DFT results

Calculations on the (110) surface of In (Fm-3m) with r2SCAN meta-GGA yield a work function of 4.0 eV. As measured, In (phase not stated) has a work function of 4.12 eV (polycrystal or average over low-index faces). Calculations on a triclinic intermetallic Ni2Pt3(121) slab (P-1, No. 2) with r2SCAN meta-GGA yield a work function of 5.3 eV. With r2SCAN meta-GGA, we obtain for the (310) surface of WZn3 (Pm-3m) a work function of 4.1 eV. Calculations on the (211) surface of Ti2CuGa (P4/mmm) with DFT (PBEsol) yield a work function of 4.1 eV. With r²SCAN+rVV10, we obtain for a (101)-oriented surface of orthorhombic LaCrSb3 (lanthanum chromium triantimonide) (Pbcm, No. 57) a work function of 4.1 eV. Calculations on a (120)-oriented surface of tetragonal titanium silicide (Ti3Si) (P4_2/n, No. 86) with r2SCAN meta-GGA yield a work function of 3.9 eV. Calculations on the (201) surface of Fe5Ir7 (Cmmm) with r2SCAN meta-GGA yield a work function of 5.2 eV. Calculations on a (101)-oriented surface of orthorhombic iron nickel boride (Fe2NiB) (Pnma, No. 62) with r2SCAN meta-GGA yield a work function of 4.5 eV.